DFT results

At the optB88-vdW//rev-vdW-DF2 level, the reaction Ti(cyclo[CCHCHCHCH])(N(CH3)2)3* → Ti(N(CH3)2)3* + cyclo[CCHCHCHCH]* on Si/Ti-terminated C54-TiSi2(131) (axes a < b < c) (remark: this method puts whole depositions too far uphill; an adsorbate's ring lies on the surface, and has nearly left its metal) shows a reaction energy (each species adsorbed separately) of -1.93 eV. According to PBEsol, an adsorbed Mo monomer on a pseudomorphic Ag double layer on Pt(111) (remark: not checked against measurements; the added element's arrangement is assumed) has a hopping diffusion barrier in the easiest direction of 0.021 eV. According to r²SCAN, an O atom (bonded to 2 In, 1 Ga and 1 Zn; 2.22 Å from the defect) at interstitial H (charge +1; as a hydroxyl; nearest metals Zn at 2.4 Å, In at 2.5 Å, Zn at 2.7 Å, In at 2.7 Å and Ga at 3.0 Å) in amorphous InGaZnO_x (In/Ga/Zn molar ratio 2/1/3) (remark: not checked against measurements; a learned potential made the glass; includes a lasting rearrangement of the glass; without the cell's charged background, about 0.2 eV higher per unit of positive charge; with the core hole its sign may differ) has an initial-state O 1s binding-energy shift (relative to its element's mean in the defect-free film) of 0.36 eV and an initial-state O 1s binding-energy shift (relative to the same atom without the defect) of -0.15 eV. At the rev-vdW-DF2 level, an ordered monolayer of C6H6O (R-OH → RO* + H*, R = phenyl, H* on a surface anion) on clean alpha-Al2O3 (1-102) (2-molecule cell, 2.74 molecules/nm²) (remark: this kind of calculation missed its lab check) shows a monolayer thickness (from the uncoated surface's top atom to the molecules', not counting H) of 3.6 Å. At the r²SCAN level, the 16 non-hydroxyl O atoms (those within 4 Å of the defect) at an O vacancy holding two H (charge +2; as one H on metal and a hydroxyl; the missing O was bonded to 4 Zn; nearest metals Zn at 1.7 Å, Zn at 2.0 Å, Zn at 2.2 Å, Zn at 2.6 Å and In at 3.1 Å) in amorphous In-Zn-O with In:Zn = 1:5 (remark: not checked against measurements; a learned potential made the glass; includes a lasting rearrangement of the glass; without the cell's charged background, about 0.2 eV higher per unit of positive charge) shows a mean initial-state O 1s binding-energy shift (relative to the same atoms without the defect) of 0.06 eV. According to PBEsol on HSE06 geometries, the N–Cl complex (N_{C}–Cl_{C}) in 4H-carborundum (4H polytype, charge +1, spin 1/2, on the hexagonal site of C and the hexagonal site of C, about C1 symmetry, nucleus: C with 4 Si at 1.87 to 1.89 Å, 4.36 Å from the atom with the most spin) has an isotropic ¹³C hyperfine coupling a of 21.4 MHz, an axial ¹³C hyperfine coupling b (A∥ = a + 2b) of 1.06 MHz and a net spin on the atom (in its Voronoi cell) of 0.013 electrons. At the r²SCAN + one-dimensional multiphonon theory with HSE06 coupling level, Sb on N's site in wurtzite AlN in P63mc (net spin 3 μB at charge +3 and 2 μB at charge +2) (remark: the spin is unsure; other routes probably dominate; the repulsion is overstated; such values missed their lab check badly, and real capture can be far faster) shows a direct multiphonon capture cross-section at 300 K (hole capture at charge +2) of 1.2e-22 cm². At the transition-state theory on HSE06-D3(BJ)//r²SCAN+rVV10 with a ωB97M-V cluster correction level, the etch step (*O)3Si(NH2) + HF(g) + H2O(g) → (*O)2SiF(NH2) + *OH + H2O(g) (HF breaking the Si-O back bond, with H2O as the proton's relay) on α-cristobalite SiO2(101) with a surface NH2 density of 4.9 nm⁻² (1.63 nm² supercell) (remark: r2SCAN+rVV10 missed its lab check on barriers; a lower path may exist; the products lie above the transition state; the surface is metastable, as it has a lower form) shows a log10 of the rate constant of crossing the barrier in s⁻¹ (from the adsorbed state, 25 °C) of -13.5, a log10 of the rate constant of crossing the barrier in s⁻¹ (from the adsorbed state, 250 °C) of -2.7 and a log10 of the rate constant of crossing the barrier in s⁻¹ (from the adsorbed state, 600 °C) of 3.0. According to HSE06, the Ca–C complex (Ca_{Hf}–C_{O}) in monoclinic hafnium(IV) oxide (charge 0, spin 1, on the O site with 3 Hf at a mean 2.08 Å, about C1 symmetry, nucleus: O with 1 C at 1.33 Å, 2 Hf at 2.11 to 2.80 Å and 1 Ca at 2.25 Å, 1.33 Å from the atom with the most spin) has a principal ¹⁷O hyperfine value (smallest in size) of 10.6 MHz, a principal ¹⁷O hyperfine value (middle in size) of -17.6 MHz, a principal ¹⁷O hyperfine value (largest in size) of -31.3 MHz and a core-polarization part of the isotropic ¹⁷O hyperfine coupling of 18.4 MHz. According to LAK on r²SCAN geometries, an In atom (bonded to 6 O; 3.67 Å from the defect) (the higher in coupling of 2 such) at an O vacancy (charge 0; the missing O was bonded to 2 In and 1 Ga; nearest metals In at 1.6 Å, Ga at 1.7 Å, In at 2.6 Å, In at 3.3 Å and In at 3.6 Å) in amorphous In-Ga-O with In:Ga = 2:1 (remark: such values missed their lab check, which had only other elements; a learned potential made the glass) has a quadrupole coupling C_Q of ¹¹⁵In of 420 MHz. According to PBEsol, the band of the Ga-O stretch of O bonded to Ga and W (one mode per cell) at the reacting site before the step O-H* + O-WF5* → (O)2WF4* + HF (earlier: WF6 binds at O-H and loses F as HF) on amorphous InGaZnO4 surface with 6.9 OH groups per nm² (1.2 nm² supercell) (remark: one small patch, and a learned potential made the glass) has a mean length of the stretching bonds of 1.895 Å. At the HSE06 on r²SCAN geometries level, a Ga atom (bonded to 5 O; 3.26 Å from the defect) at interstitial H (charge -1; as H on metal; nearest metals Ga at 1.6 Å, In at 2.1 Å, Ga at 3.0 Å, Ga at 3.0 Å and Ga at 3.3 Å) in amorphous In-Ga-O with In:Ga = 1:5 (remark: such values missed their lab check; a learned potential made the glass; usually not the lowest form at this charge) shows a quadrupole coupling C_Q of ⁷¹Ga of -10.5 MHz. According to ωB97M-V/C-PCM//B3LYP-D4, the reaction of GeF3-H with F⁻ in water that breaks the Ge–H bond (plus 3 explicit H2O, etchant conc. 1 M, proceeding associatively) (remark: this method missed its lab check; ωB97M-V's barriers for Ge and SiGe are far above those from measured etch rates) has a log10 of the Eyring rate per bond in s⁻¹ (25 °C, 1 mol/L of etchant) of -4.5. At the r²SCAN+rVV10 on rescaled rev-vdW-DF2 geometries level, Rh in place of one Si atom 4.2 Å below the Si-terminated MnP-type RhSi(011) surface (axes b < a < c) (remark: the same calculation in rev-vdW-DF2 missed its lab check on pure metals) shows a substitution energy (Rh taken from solid Rh, Si returned to solid Si) of 3.55 eV. At the PBEsol (partly with r²SCAN force constants) + T-matrix and Boltzmann transport level, B on Si's site in beta-Si3N4 in P63/m (neutral, 1 unpaired electron, averaged over directions) (remark: the same calculation in r2SCAN missed its lab check; leaves out scattering by the defect's spin or reorientation; this method makes the pure crystal's conductivity far too high; sensitive to a small gap between the defect's levels) shows a lattice thermal conductivity at 300 K (1e17 defects/cm³) of 163 W/(m K), a lattice thermal conductivity at 300 K (1e18 defects/cm³) of 162 W/(m K), a lattice thermal conductivity at 300 K (1e19 defects/cm³) of 156 W/(m K), a lattice thermal conductivity at 300 K (1e20 defects/cm³) of 120 W/(m K) and a lattice thermal conductivity at 300 K (1e21 defects/cm³) of 55.7 W/(m K). At the HSE06 level, the N–Cl complex (N_{O}–Cl_{O}) in β-gallium sesquioxide (charge +1, spin 1/2, on the O site with 3 Ga at a mean 1.91 Å and the O site with 3 Ga at a mean 1.87 Å, about C1 symmetry, nucleus: Ga with 3 O at 1.83 to 1.86 Å and 1 N at 1.90 Å, 1.9 Å from the atom with the most spin) (remark: the isotropic part lacks core polarization) shows a principal ⁶⁹Ga hyperfine value (smallest in size) of -113 MHz, a principal ⁶⁹Ga hyperfine value (middle in size) of -120 MHz and a principal ⁶⁹Ga hyperfine value (largest in size) of -123 MHz. According to DD-r²SCAN, the Cr–Al complex (Cr_{i}–Al_{Si}) in diamond cubic elemental silicon (spin magnetic moments of 4 and 5 μB in charge states +1 and 0, respectively) has a transition level above valence band (+1/0) of 0.27 eV and a transition level below conduction band (+1/0) of 0.88 eV. At the RPBE level, grain boundary diffusion of B along the Σ5 (210)[001] symmetric tilt grain boundary in fcc Ir (remark: the same calculation in r2SCAN missed its lab check) shows an activation energy including any defect formation (along [001]) of 1.46 eV, an activation energy including any defect formation (along [1-20]) of 1.89 eV, an activation energy in the easiest direction minus the bulk's of -0.80 eV and an activation energy in the easiest direction minus the bulk's, plus the segregation energy of -2.48 eV. At the rev-vdW-DF2 level, CF2CCHC(CF2)O on the (101) face of Al/Cu-terminated θ-CuAl2 (remark: this method missed its lab check) shows a formation energy (against H2O(g), CH4(g), HF(g) and H2(g)) of 8.37 eV. According to B2GP-PLYP-D3(BJ)//ωB97X-D3(BJ), the gas-phase ion-pair formation e⁻ + Cr(CO)4(NCMe) → Cr(CO)3(NCMe)⁻ + CO⁺ + e⁻ (NCMe: acetonitrile) (remark: not checked against measurements; spin-contaminated) has a thermochemical threshold energy at 0 K of 14.49 eV. At the optB88-vdW//rev-vdW-DF2 level, the reaction Rh(MeCp)(chd)* → Rh(cyclo[CH2CHCHCHCHCH])(MeCp)* + H* on Rh(211) precovered with 7.9 O per nm² (1.78 nm² cell, chd: 1,3-cyclohexadiene) (remark: the same calculation in rev-vdW-DF2 missed its lab check on clean surfaces' barriers; the surface itself rearranges; the layer rearranges into a higher form than its reference, and a lower one may exist) shows an energy of the transition state relative to the gas-phase reactant of -0.17 eV. At the RPBE ΔSCF on r²SCAN+rVV10 geometries level, a surface Cu atom (bonded to 9 Cu, and to W of the adsorbate; level with the adsorbate-free surface's top heavy atom; one of 2 alike) beside the adsorbed product of the step W(CO)6 → W(CO)5* + CO* on adsorbate-free Cu(111) (θ = 1.14 nm⁻²) (remark: its lab check passed, but had no case like this; the product may have lower forms) shows a core-level Cu 2p3/2 binding energy (from the Fermi level, calibrated to one measured line) of 932.76 eV and a core-level Cu 2p3/2 binding-energy shift (relative to the substrate's own line) of -0.05 eV. At the PBEsol level, Br on O's site in wurtzite ZnO in P63mc (charge +1) shows an on-site force constant of Br (softest direction) of 7.8 eV/Å², an on-site force constant of Br (intermediate direction) of 7.9 eV/Å² and an on-site force constant of Br (stiffest direction) of 7.9 eV/Å². According to r²SCAN ΔSCF, an O atom (neighbours Ga at 1.82 Å (which has 4 O), Ga at 1.96 Å (3 O), In at 2.10 Å (5 O); 2.35 Å from the defect) at an O vacancy (charge 0; the missing O was bonded to 1 In and 2 Ga; nearest metals Ga at 1.5 Å, In at 1.9 Å, Ga at 2.4 Å, In at 3.2 Å and Ga at 3.6 Å) in amorphous In-Ga oxide (In:Ga = 1:2) (remark: not checked against measurements; a learned potential made the glass) has a core-level O 1s binding-energy shift (relative to its element's mean in the defect-free film) of 0.43 eV. According to r²SCAN+rVV10, a Sn substitutional on Zn in tetragonal MgZnSe2 in P-4m2, no. 115 (ordered alloy) has a unpaired electrons (charge +2) of 0.0, a unpaired electrons (charge +1) of 1, a unpaired electrons (charge 0) of 0.0 and a local moment on the Sn atom (charge +1, in its PAW sphere) of 0.18 μB. At the r²SCAN+rVV10 on rev-vdW-DF2 geometries level, an ordered monolayer of the alcohol C4H10O (R-OH → RO* + ½ H2, R = butyl) on bare TiN(100) (3.2 molecules per nm², 2 per cell) (remark: this kind of calculation missed its lab check; such changes were mostly too negative) shows a change in work function on coating of 0.19 eV. At the HISS level, a Co substitutional on Sn in rutile tin(IV) oxide (spin magnetic moments of 2 and 1 μB in charge states +1 and 0, respectively) (remark: the spin is unsure; a lower electronic state was found; such values missed their lab check) shows a relaxation energy (charge +1, from the geometry of charge 0) of 1.19 eV, a Huang Rhys factor (charge +1, from the geometry of charge 0) of 36, an effective phonon energy (charge +1, along the +1/0 configuration coordinate) of 28 meV, a relaxation energy (charge 0, from the geometry of charge +1) of 1.24 eV, a Huang Rhys factor (charge 0, from the geometry of charge +1) of 35 and an effective phonon energy (charge 0, along the +1/0 configuration coordinate) of 30 meV. According to PBE0-D3(BJ)//ωB97X-D3(BJ), the gas-phase reaction WO(OH)3F + H2O → WO(OH)4 + HF (remark: the same calculation in ωB97M-V missed its lab check on activation energies; the saddle lies below the separated products) has an activation enthalpy at 298 K (from separated reactants, singlet path) of 7.2 kJ/mol. According to PBEsol, the band of the symmetric C-H stretch of CH3 bonded to N (one mode per cell) at the reacting site after the step SiMe3(NMe2) → SiMe3* + NMe2* on bare (110) facet of InP (1.5 nm² supercell) (remark: the product may have lower forms) has a mean length of the stretching bonds of 1.116 Å. At the r²SCAN+rVV10 level, a shorted capacitor of tetragonal (P42/nmc) ZrO2 (100) between O-ended IrO2(100) electrodes (8 cation planes thick, clamped to the polar phase's lattice, pseudocubic indices, fourfold axis in the plane along the polar phase's long axis, rutile IrO2 strained to fit the film, single domain) (remark: not checked against measurements) shows an out-of-plane zero-field polarization of the structure in the film's middle (counted from cubic fluorite) of 0.0 μC/cm², an electric displacement field in the film's middle of 0.0 μC/cm² and an out-of-plane strain in the film's middle (relative to the bulk at the same in-plane lattice) of 0.0 %. At the LAK on r²SCAN geometries level, an O atom (bonded to 1 In and 3 Zn; 3.30 Å from the defect) at interstitial H (charge -1; as a hydroxyl; nearest metals In at 2.6 Å, Zn at 2.7 Å, In at 2.7 Å, Zn at 2.9 Å and Zn at 2.9 Å) in amorphous In-Zn oxide (In:Zn = 1:3) (remark: such values missed their lab check; a learned potential made the glass; it may ionize in a larger cell; metals trap two of the electrons, and in HSE06 such forms are almost never as stable as charge +1; includes a lasting rearrangement of the glass) shows a quadrupole coupling C_Q of ¹⁷O of 3.28 MHz. According to rev-vdW-DF2, an ordered monolayer of the alkyne C20H38 (R-C≡CH → RCC* + ½ H2, R = octadecyl) on bare Co(0001) substrate (remark: this kind of calculation missed its lab check) has a packing density with the lowest energy per molecule (out of 3.81, 4.76 and 5.44) of 3.81 molecules/nm².